Computed values

| Compound | Case | Functional | Remark | Transition level ε(0/−1) measured down from the CBM [eV] | Transition level ε(0/−1) measured from the VBM [eV] | Transition level ε(−1/−2) measured from the VBM [eV] |
|---|---|---|---|---|---|---|
| interstitial oxygen in low-density amorphous InGaZnO4 (5.53 g/cm³) | site hosting a peroxo group at defect charge 0, one O having Zn and In neighbors at 1.96 and 2.13 Å respectively, its partner three In at 2.18, 2.24 and 2.33 Å | DFT (r2SCAN) | a learned potential made the glass; not checked against measurements, and a related check on crystals missed; a single hole may be bound too weakly; one site in one model; includes a lasting rearrangement of the glass | 0.52 | 0.88 | 0.41 |